r²SCAN run on La4Pd12As (#229) finished: plasma frequency = 2.99 eV, rms Fermi velocity = 5.51 ×10⁵ m/s, resistivity times mean free path = 31.4 ×10⁻¹⁶ Ω m²
r²SCAN run on Li4ZrF8 (#62) finished: mean Bader charge (Li) = 0.92 e, mean Bader charge (Zr) = 2.89 e, mean Bader charge (F) = -0.82 e
r²SCAN run on TaVSi (P4/nmm) finished: interband ε2 (0.5 eV) = 72, interband ε2 (0.75 eV) = 48, interband ε2 (1 eV) = 28, interband ε2 (1.25 eV) = 23, interband ε2 (1.5 eV) = 22, interband ε2 (2 eV) = 24
r²SCAN run on ordered LaIn0.25Al0.75 (#166) finished: mean Bader basin volume (La) = 25.7 Å³, mean Bader basin volume (In) = 33.1 Å³, mean Bader basin volume (Al) = 30.9 Å³
r2SCAN with spin–orbit coupling run on Ba3Ga2Ge4O14 (P321) finished: r2SCAN gap with the coupling = 3.17 eV
r²SCAN run on Mg5In6Sn (#71) finished: plasma frequency = 7.20 eV, rms Fermi velocity = 11.0 ×10⁵ m/s, resistivity times mean free path = 11.0 ×10⁻¹⁶ Ω m², lowest plasma frequency = 6.52 eV, highest plasma frequency = 7.53 eV, resistivity times mean free path along best axis = 10.1 ×10⁻¹⁶ Ω m²
r²SCAN run on LiTaH4 (#123) finished: volume = 7.5 Å³ per atom
r2SCAN+rVV10 run on Cd2AsBr (#122) finished: distance to the next valence band = 0.00 eV
r2SCAN with spin–orbit coupling run on CdMnO3 (#148) finished: magnetic anisotropy constant = -0.064 MJ/m³, magnetic anisotropy energy = -0.022 meV per magnetic atom, spin magnetisation = 0.62 T
r²SCAN run on CaMg9Ni3 (#12) finished: wavelength (dip in reflectance) = 690 nm, reflectance (dip in reflectance) = 65 %
r²SCAN run on Ba2PdGe3 (Fmmm) finished: electrons per atom (filled shells, Ba 5p) = 6.0, band centre from the Fermi level (filled shells, Ba 5p) = -13.51 eV, electrons per atom (filled shells, Pd 4d) = 9.5, band centre from the Fermi level (filled shells, Pd 4d) = -2.81 eV, electrons per atom (filled shells, Ge 4s) = 1.5, band centre from the Fermi level (filled shells, Ge 4s) = -8.26 eV
r²SCAN run on NbO2 (C2/m) finished: absorption of a small sphere in water (400 to 700 nm) = 15 μm²/μm³, absorption of a small sphere in water (700 to 1350 nm) = 7.2 μm²/μm³
r2SCAN+rVV10 run on C6O10N10F2 (#14) finished: electrons per atom (filled shells, C 2p) = 2.3, band centre from the valence band top (filled shells, C 2p) = -6.39 eV, electrons per atom (filled shells, O 2p) = 4.2, band centre from the valence band top (filled shells, O 2p) = -3.56 eV, electrons per atom (filled shells, N 2p) = 2.7, band centre from the valence band top (filled shells, N 2p) = -5.05 eV
r²SCAN run on SrMg2In (#129) finished: quadrupole coupling size (In) = 60.5 MHz, highest NQR line (In) = 10.1 MHz
r²SCAN run on NiRu3As8 (#10) finished: theoretical band gap = 0.00 eV
r²SCAN run on FeGeOSe (#29) finished: electrons per atom (filled shells, O 2p) = 5.0, band centre from the valence band top (filled shells, O 2p) = -5.31 eV, electrons per atom (filled shells, Se 4p) = 4.8, band centre from the valence band top (filled shells, Se 4p) = -3.54 eV